Calculated properties

According to PET-OMat-S (machine-learned potential), Cu$_2$GaAlSe$_2$S$_2$ (space group P1, #1) has a volume of 21 Å³ per atom.